In the lab, bulk AlP (cubic, F-43m) shows a smallest direct gap of 3.6 eV (4.2 K, at Γ point).
Task: estimate the optB88-vdW result for wurtzite aluminium phosphide (10-10) (film thickness 16.7 Å).
Answer: theoretical direct band gap 2.009 eV